With HSE06 (VASP, on a learned potential's structure), we obtain for O migration along Si⁰–Si²⁺–O at the Si(001)/SiO2 interface (model A, entry 12, Si–Si distance 2.33 Å, Si–O–Si angle 138°) a reaction energy of the hop of 4.78 eV and a migration energy of 5.27 eV.
Calculations on C hopping along O-Si⁴⁺-O at a Si(110)/SiO2 interface, model A (around 8: Si-O-Si 129° and 153°) at +6.0% strain with r2SCAN (VASP, on a learned potential's structure) yield a reaction energy of the hop of -0.888 eV and a migration energy of 1.52 eV.
With PET-MAD (a learned potential), we obtain for As migration in charge state -1 along the Si⁰–Si²⁺–O path at the Si(110)/SiO2 interface (model A, entry 40, Si–Si bond length 2.33 Å, Si–O–Si bond angle 145°) a reaction energy of the hop of 1.21 eV and a migration energy of 2.24 eV.